SOGGA run on rhombohedral rubidium erbium sulfide (RbErS2) in R-3m, no. 166, under an applied pressure of 6 GPa finished: magnetization M = 0.8 Bohr magnetons per atom